| Crystal | Symmetry | System | Functional | Remark | Result |
|---|---|---|---|---|---|
| Ru3Ga | P63/mmc | (0001) surface, 6.5 Å film | optB88-vdW | - | work function 5.06 eV |
| Sn3MgO4 | Amm2 | sheet, 2 layers | PBE+D3(BJ) | doubtful | electron effective mass 0.70 m_e |
| LiFeN(11-20) slab | P6_3mc, #186 | 5.9 Å thick | PW91 | doubtful: it includes the strain energy of another functional's geometry | surface energy 1.82 J/m2 |
| Mo4S3Te5 | Cm, #8 | Se_S center (site 3 of 3), 1-in-6 replacement | HSE06@PBE | - | calculated widest gap near the Fermi level 1.009 eV; calculated gap between filled and empty levels 1.009 eV |
| HfMoNi2Si8 | P2/m | - | r2SCAN | - | density of states within about 0.4 eV of the Fermi level 0.358 states/eV per atom |
| PtNiGe2(010) slab | Pmc2_1, #26 | 6.0 Å thick | PBE | - | density of states within about 0.2 eV of the Fermi level 0.639 states/eV per atom |
| Cd2AsCl(11-20) slab | P3m1, #156 | 8.9 Å thick | PBEsol+D3(BJ) | - | ionization potential 5.10 eV |
| In3Ga3Sb2As4(010) slab | Cm, #8 | 19.2 Å thick | r2SCAN | - | ionization potential 4.74 eV |